Computed values

a-Al2O3 slab with 7.2 surface OH per nm², tris(acetylacetonato)ruthenium adsorbed, 2.22 nm² cell by r2SCAN+rVV10 (remark: a lower, reacted state exists; one patch of a glass that a learned potential made; the slab has a lower form) -> shortest O–H distance between the molecule and the surface (O in the molecule, H in the surface) 1.81 angstrom, Bader net charge of the adsorbate 0.01 e